DFT results

The etch step (*Si)3Si• + HCl(g) → (*Si)3SiCl + H(g) (the dangling bond taking Cl from HCl) on Si(111), with one H on each top Si atom (1.15 nm² cell) was studied in r²SCAN+rVV10, where its length of the new silicon–chlorine bond in the reaction product equals 2.09 Å.